DFT results

Task: estimate the r2SCAN with half a core hole result for an O atom (neighbours Zn at 1.87 Å (which has 3 O), Zn at 1.98 Å (4 O), Zn at 2.08 Å (4 O), In at 2.20 Å (3 O); 2.55 Å from the defect) at an O vacancy (charge 0; the missing O was bonded to 3 In and 1 Zn; nearest metals In at 1.5 Å, In at 2.0 Å, Zn at 2.8 Å, In at 2.8 Å and In at 3.3 Å) in low-density amorphous structure of InGaZnO<sub>4</sub> at 5.24 grams per cubic centimetre (broadening of 1 eV, energy axis shifted so the ZnO peak matches experiment) (remark: not checked against measurements; a learned potential made the glass).
Answer: O K-edge XANES peak height (absolute cross section, peak 1 of 5) 0.89 Mb, maximum cross-section σ<sub>max</sub> of O K-edge absorption peak 2 of 5 1.05 Mb, maximum cross-section of the 3rd of 5 peaks in the O K-edge absorption spectrum 0.91 Mb, O K-edge NEXAFS peak height (absolute cross section, 4th of 5 peaks) 0.71 Mb and O K-edge NEXAFS peak height (absolute cross section, 5th of 5 peaks) 0.49 Mb

Task: estimate the LAK with a full core hole on r2SCAN geometries result for an O atom (neighbours Zn at 1.98 Å (which has 4 O), In at 2.14 Å (6 O), In at 2.23 Å (6 O), In at 2.24 Å (6 O)) in amorphous multicomponent oxide with In, Ga and Zn cations in a mole ratio of 3:1:2 (melt-quench model no. 2, without defects, 1 eV smearing, energy calibration from the experimental ZnO peak position) (remark: not checked against measurements; a learned potential made the glass).
Answer: O K-edge XANES peak height (absolute cross section, peak 1 of 4) 1.02 Mb, maximum cross-section σ<sub>max</sub> of O K-edge absorption peak 2 of 4 0.72 Mb, maximum cross-section of the 3rd of 4 peaks in the O K-edge absorption spectrum 0.62 Mb and O K-edge NEXAFS peak height (absolute cross section, 4th of 4 peaks) 0.36 Mb

Task: estimate the r2SCAN with a full core hole result for an O atom (neighbours Ga at 1.81 Å (which has 5 O), Ga at 1.90 Å (6 O), Ga at 2.23 Å (5 O)) in amorphous Ga<sub>2</sub>O<sub>3</sub> (a-Ga<sub>2</sub>O<sub>3</sub>) (melt-quench model no. 3, without defects, 1 eV smearing, energy calibration from the experimental ZnO peak position) (remark: not checked against measurements; a learned potential made the glass).
Answer: O K-edge XANES peak height (absolute cross section, peak 1 of 3) 1.05 Mb, maximum cross-section σ<sub>max</sub> of O K-edge absorption peak 2 of 3 0.80 Mb and maximum cross-section of the 3rd of 3 peaks in the O K-edge absorption spectrum 0.97 Mb

Q: What does r2SCAN with a full core hole give for an O atom (of a hydroxyl; neighbours Zn at 1.98 Å (which has 5 O), In at 2.06 Å (5 O); H at 0.985 Å; 0.98 Å from the defect) at interstitial H (charge +1; as a hydroxyl; nearest metals Zn at 2.5 Å, In at 2.5 Å, In at 2.6 Å, Ga at 2.7 Å and In at 3.1 Å) in amorphous multicomponent oxide with In, Ga and Zn cations in a mole ratio of 2:1:1 (broadening of 1 eV, energy axis shifted so the ZnO peak matches experiment) (remark: not checked against measurements; a learned potential made the glass)?
A: The O K-edge XANES peak height (absolute cross section, peak 1 of 2) is 1.23 Mb and the maximum cross-section σ<sub>max</sub> of O K-edge absorption peak 2 of 2 is 0.77 Mb.

Task: estimate the r2SCAN with half a core hole result for an O atom (neighbours Ga at 1.89 Å (which has 4 O), Zn at 1.97 Å (4 O), Zn at 2.06 Å (4 O), In at 2.15 Å (5 O)) in amorphous multicomponent oxide with In, Ga and Zn cations in a mole ratio of 1:2:1 (melt-quench model no. 2, without defects, 1 eV smearing, energy calibration from the experimental ZnO peak position) (remark: not checked against measurements; a learned potential made the glass).
Answer: O K-edge XANES peak height (absolute cross section, peak 1 of 2) 1.01 Mb and maximum cross-section σ<sub>max</sub> of O K-edge absorption peak 2 of 2 1.28 Mb

Task: estimate the LAK with a full core hole on r2SCAN geometries result for an O atom (of a hydroxyl; neighbours Zn at 1.97 Å (which has 4 O), Zn at 2.06 Å (4 O), Zn at 2.46 Å (5 O); H at 1.024 Å; 1.02 Å from the defect) at interstitial H (charge +1; as a hydroxyl; nearest metals Zn at 2.2 Å, Zn at 2.3 Å, In at 2.4 Å, Zn at 2.8 Å and In at 2.9 Å) in amorphous In-Zn oxide (In:Zn = 1:1) (1 eV broadening, energy scale calibrated to ZnO's measured peak) (remark: not checked against measurements; a learned potential made the glass).
Answer: O K-edge XANES peak height (absolute cross section, peak 1 of 4) 0.81 Mb, maximum cross-section σ<sub>max</sub> of O K-edge absorption peak 2 of 4 0.83 Mb, maximum cross-section of the 3rd of 4 peaks in the O K-edge absorption spectrum 1.51 Mb and O K-edge NEXAFS peak height (absolute cross section, 4th of 4 peaks) 0.36 Mb

Task: estimate the r2SCAN with a full core hole result for an O atom (neighbours Ga at 1.80 Å (which has 4 O), Zn at 1.91 Å (4 O), Zn at 1.94 Å (4 O); 3.54 Å from the defect) at an O vacancy (charge +2; the missing O was bonded to 1 In and 3 Zn; nearest metals Zn at 1.8 Å, Zn at 2.7 Å, In at 3.1 Å, Zn at 3.5 Å and Ga at 3.6 Å) in amorphous multicomponent oxide with In, Ga and Zn cations in a mole ratio of 2:1:2 (broadening of 1 eV, energy axis shifted so the ZnO peak matches experiment) (remark: not checked against measurements; a learned potential made the glass; includes a lasting rearrangement of the glass).
Answer: O K-edge XANES peak height (absolute cross section, peak 1 of 2) 1.03 Mb and maximum cross-section σ<sub>max</sub> of O K-edge absorption peak 2 of 2 0.61 Mb

Task: estimate the r2SCAN with a full core hole result for an O atom (neighbours Zn at 1.96 Å (which has 4 O), Zn at 2.01 Å (4 O), Zn at 2.03 Å (4 O), Zn at 2.05 Å (4 O)) in amorphous In-Ga-Zn oxide (In:Ga:Zn = 3:1:1) (defect-free, quenched sample 4, 1 eV broadening, energy scale calibrated to ZnO's measured peak) (remark: not checked against measurements; a learned potential made the glass).
Answer: O K-edge XANES peak height (absolute cross section, peak 1 of 2) 1.55 Mb and maximum cross-section σ<sub>max</sub> of O K-edge absorption peak 2 of 2 0.43 Mb